* Cd2STe (R3m): PBEsol bulk modulus 49 GPa
* monoclinic Ti3Ni3Al2 (No. 6), uniaxial [001] strain of +2%: r2SCAN density of states within about 0.2 eV of the Fermi level 0.816 states/eV per atom
* orthorhombic BrF3 (No. 36), ε_biax = +1% in the (001) plane: PBE+D3 hole mass (harmonic mean over directions) 2.128 m_e
* rhombohedral Zn2SnSiO6 (No. 146), ε_biax = -2.4% in the (0001) plane: PBE theoretical band gap 2.46 eV
* C15 CaNi2 (Fd-3m): PET-OMat-S (machine-learned potential) bulk modulus 92 GPa
* trigonal InAl5N6 (No. 156), -2.4% biaxial strain in (0001), no Poisson relaxation: HSE06@PBE theoretical smallest direct gap 2.680 eV
* MoO2, freestanding sheet, biaxially strained in plane by +4%: SevenNet-0 (machine-learned potential) energy relative to the unstrained cell 16.70 meV/atom, mean in-plane stress, positive in tension 2.918 N/m
* WTaGeSi3 (P4mm): PBEsol lattice constant a 3.255 Å, lattice constant c 8.074 Å, density 10.13 g/cm³, mean distance to the nearest neighbour 2.640 Å, shortest distance from Ta to its first shell of neighbours 2.659 Å, longest distance from Ta to its first shell of neighbours 2.733 Å